With r2SCAN meta-GGA, we obtain for Hf5TiCr2N8 [I4/mmm] a heat of formation of -1.69 eV per atom. With r2SCAN meta-GGA, we obtain for NaSnP [P6₃mc, hexagonal] (remark: doubtful: it includes the strain energy of another functional's geometry) a heat of formation of -0.38 eV per atom. Calculations on TiSnGe₄Si₂O₁₆ [Pmm2, orthorhombic] with SCAN (remark: doubtful: it includes the strain energy of another functional's geometry) yield a heat of formation of -2.27 eV per atom. With WC, we obtain for niobium monosulfide [P6̄m2, hexagonal] (remark: doubtful: it includes the strain energy of another functional's geometry) a heat of formation of -1.08 eV per atom.